formula & case & functional & remark & result \\
\hline
pristine ruthenium (0001) substrate & C atom (bonded to H and 2 C, and to 2 Ru of the surface; one of 2 alike) of intact adsorbed (2,4-dimethylpentadienyl)(ethylcyclopentadienyl)ruthenium, coverage 0.99 per nm² & RPBE ΔSCF on r2SCAN+rVV10 geometries & its lab check passed, but had no case like this; partly dissociated, with a bond stretched by over 18% & core-level C 1s binding energy (from the Fermi level, calibrated to one measured line) 284.72 eV \\
OH-terminated amorphous Al$_2$O$_3$ (7.2 OH nm⁻²) & reaction C3H9Si* + H2 → C3H10Si + H* at a full inhibitor layer of chlorotrimethylsilane (bound by SiMe3Cl + H* → SiC3H9* + HCl; 2.7 per nm²), 1.11 nm² cell, gas at 10 Pa & transition-state theory on optB88-vdW//r2SCAN+rVV10 & r2SCAN+rVV10 missed its lab check on layers' densities and losses; one patch of a glass that a learned potential made; the slab has a lower form; with estimated vibrations & log10 of the rate constant of the reaction from the adsorbed state in s⁻¹ (250 °C) -11.8 \\
bulk diffusion of Pd in fcc Au & - & RPBE & the same calculation in r2SCAN missed its lab check & activation energy including any defect formation 1.18 eV \\
clean silicon (001) 2×1 surface under an equibiaxial in-plane strain of +3.0% & reaction GeH4(g) → GeH3* + H* (dissociative adsorption) at the two atoms of one dimer (bare Si and bare Si), 2.51 nm² cell & r2SCAN+rVV10 & this method missed its lab check on barriers & activation barrier (from the adsorbed state) 0.28 eV; transition-state energy (relative to the separated reactants) -0.20 eV; reverse barrier 2.24 eV; overall barrier (largest rise from any state to a later one) 0.28 eV \\
Cl substituting for Se beside an empty Se site in the other Se sublayer of an unsupported 2H-WSe$_2$ monolayer & - & HSE & such values missed their lab check & transition level above valence band (+1/0) 0.74 eV; transition level below conduction band (+1/0) 1.34 eV; transition level relative to the vacuum level (+1/0) -4.73 eV; transition level above valence band (0/-1) 1.75 eV; transition level below conduction band (0/-1) 0.32 eV; transition level relative to the vacuum level (0/-1) -3.72 eV \\
amorphous ternary oxide containing indium and zinc in a mole ratio of 1 to 1 & O atom (neighbours Zn at 2.01 Å (which has 4 O), In at 2.12 Å (5 O), In at 2.24 Å (5 O)), defect-free, quenched sample 1, 1 eV broadening, energy scale calibrated to ZnO's measured peak & r2SCAN with half a core hole & not checked against measurements; a learned potential made the glass & peak cross-section of the O K-edge absorption (1st of 2 peaks) 1.16 Mb; peak cross-section of the O K-edge absorption (2nd of 2 peaks) 0.72 Mb \\
decomposition of adsorbed Co(PF$_3$)$_2$ to adsorbed Co(PF$_3$) and adsorbed PF$_3$ on Co/Si-terminated CoSi(100) & - & rev-vdW-DF2 & this method missed its lab check; a bond is so stretched that an adsorbate may be little more than its pieces; no saddle, as the path falls straight to the products & energy of the proposed path's top above the adsorbed reactant 0.02 eV \\
rutile TiO$_2$ with 2 Ga_Ti and 1 V_O per 8-f.u. cell & lowest arrangement found, (101) film clamped to the lattice of RuO2, space group P1, the ideal rutile cell's axes, single domain at 0 K and fixed strain & LDA & the same calculation in r2SCAN+rVV10 missed its lab check; for one orientation of the dopants; undoped rutile TiO2 comes out much too soft & permittivity between fields of ±1 MV/cm (normal to the film) 74.8; polarization induced by 1 MV/cm (normal to the film, in the stiffer sense) 6.19 μC/cm²; energy density stored at 1 MV/cm (normal to the film, in the stiffer sense) 3.03 J/cm³ \\
regular Ga–O bond near the interface between amorphous InGaZnO$_4$ and amorphous HfO$_2$ on top of it & 1.4 Å into the amorphous InGaZnO4 from interface 1, total charge 0, reaction: among the atoms of Ga-O + HF, a step that breaks Ga-O, In-O, In-O, In-O, In-F, In-O, In-O, Zn-O, Zn-O, O-Hf, O-Hf and Hf-O and forms Ga-F, Ga-O, Ga-O, Ga-O, In-O, In-O, In-O, In-O, Zn-O, O-Hf, Hf-O, Hf-O and Hf-H & RPBE & one path at one site in one model; may include a change elsewhere in the stack; not checked against measurements & energy of the initial state relative to the neutral site alone and HF in the gas -0.16 eV; energy of the final state relative to the neutral site alone and HF in the gas 0.92 eV \\
*CH$_3$CH + *O → *CH$_3$C + *OH on Ir(211) & - & rev-vdW-DF2 & - & C-H distance in the transition state (breaking bond) 1.36 Å; H-O distance in the transition state (forming bond) 1.26 Å; magnitude of the transition state's imaginary frequency (rigid slab) 1586 cm-1; net Bader charge on the adsorbate in the transition state -0.75 e; zero-point correction to the forward barrier -0.14 eV \\
4H-SiC & ($\mathrm{O_{C}}$–$\mathrm{H_{i}}$) defect complex, 4H polytype, charge 0, spin 1/2, on the quasi-cubic site of C, about C1 symmetry, nucleus: Si with 4 C at 1.88 to 1.89 Å, 3.05 Å from the atom with the most spin & DD-PBE0 on HSE06 geometries & this charge is never the stable one & net spin on the atom (in its Voronoi cell) 0.012 electrons \\
Ti-substituted HfO$_2$ with the tetragonal P42/nmc structure and an Ti cation fraction of 6.25% & clamped to the polar phase's (111) plane at +3% biaxial strain, in its own lowest orientation, one quasi-random Hf30Ti2O64 cell & r2SCAN+rVV10 & not checked against measurements; the tetragonal cell is distorted, and is tetragonal only on average & shortest edge of the pseudocubic cell 5.057 Å; middle edge of the pseudocubic cell 5.090 Å; longest edge of the pseudocubic cell 5.234 Å \\
fcc Rh Σ3 (111)[1-10] symmetric tilt grain boundary & - & RPBE & the same calculation in r2SCAN missed its lab check; sensitive to the k-points & grain boundary energy 0.107 J/m² \\
gas-phase dissociative electron attachment e⁻ + hfac → CF3CCHC(O)CF3⁻ + O & parent molecule: the neutral radical of the hexafluoroacetylacetonato ligand & B2GP-PLYP-D3(BJ)//ωB97X-D3(BJ) & not checked against measurements & thermochemical threshold energy at 0 K 2.15 eV \\
gas-phase bond fission of ReOF$_5$ yielding ReF$_5$ + O & - & B2GP-PLYP-D3(BJ)//ωB97X-D3(BJ) & not checked against measurements & bond dissociation energy at 0 K 5.34 eV \\
gas-phase dissociative ionization e⁻ + BMe2(NHMe) → BMe2⁺ + NHMe + 2 e⁻ & - & B2GP-PLYP-D3(BJ)//ωB97X-D3(BJ) & not checked against measurements & thermochemical threshold energy at 0 K 11.52 eV \\